DFT results

Task: estimate the DFT (r2SCAN) result for cubic LuRh3C in Pm-3m, #221.
Answer: unscreened Drude ħω_p 1.59 eV, lowest-energy plasmon 8.02 eV, percentage of solar radiation absorbed by an opaque slab 47 %, visible light transmittance of a 10 nm film 15 % and average interband ε₂ between 800 and 2500 nm 27

Q: What does r²SCAN+U give for CeO in Fm-3m?
A: The unscreened Drude ħω_p is 5.33 eV, the lowest-energy plasmon is 4.19 eV, the optical transparency window width ΔE above the plasmon is 0.00 eV, the −ε′/ε″ (633 nm) is 0.85, the percentage of solar radiation absorbed by an opaque slab is 35 % and the visible light transmittance of a 10 nm film is 48 %.